First-principles data

Calculations on the neutral Cs vacancy (V(Cs)) (next to 3 As and 9 Cs) in Cs3As in P6_3cm (24-atom cell, Cs-rich) with r2SCAN+rVV10 yield a defect formation enthalpy ΔHf of 1.18 eV.

With r2SCAN meta-GGA, we obtain for the neutral Sr vacancy (V(Sr)) (site 2 of 2) in SnCaSr2Te4 in P2/m (32-atom cell) a mean radial displacement of the defect's first coordination shell (positive outward) of 0.056 Å and a largest displacement magnitude among host-lattice atoms of 0.144 Å.

With r2SCAN meta-GGA, we obtain for the (010) face of double perovskite YSr2SbO6 (8.8 Å film) a VBM depth below vacuum of 5.90 eV.

With MS-B86bl, we obtain for a nanosheet of SnHfSSe3 in Pm (2 layers) (remark: doubtful) a workfunction of 5.94 eV.